First-principles data

At the r²SCAN+D3(BJ) level, Cl1 H2 Lu1 [R-3m] shows an electron effective mass of 0.71 m_0.
At the PBEsol level, Ca1 Cu2 S3 Se1 Si1 [Cm] shows an electron effective mass of 0.30 m_0.
At the HSE12s level, ordered Cs0.2Rb0.8I0.4Cl0.6 [Immm] shows an electron effective mass of 0.40 m_0.
According to SOGGA, Sr2Sn4Te5S [C2/m] has an electron effective mass of 0.15 m_0.
At the MGGAC level, ordered BaSe0.5S0.25Te0.25 [Pmmm] (remark: doubtful) shows an electron effective mass of 0.43 m_0.
According to r²SCAN+rVV10, Ag2 Te4 W1 [I-42m] has an electron effective mass of 0.65 m_0.
According to r²SCAN, Ca2 Mg1 S3 [Immm] (remark: doubtful) has an electron effective mass of 0.44 m_0.
At the r²SCAN level, AgBF4 (silver(I) tetrafluoroborate) [Cmcm] shows an electron effective mass of 0.64 m_0.
According to PBEsol, Ag2 Ba2 S2 Se1 [C2/m] (remark: doubtful) has an electron effective mass of 0.26 m_0.
According to r²SCAN, Ir1 P1 Te1 [P213] has an electron effective mass of 0.67 m_0.
According to PBEsol+D3(BJ), As1 Br1 Se1 [P63mc] has an electron effective mass of 0.66 m_0.
According to r²SCAN+rVV10, Ba1 Ni1 O8 Si2 Sr2 [P-3m1] (remark: doubtful) has an electron effective mass of 4.23 m_0.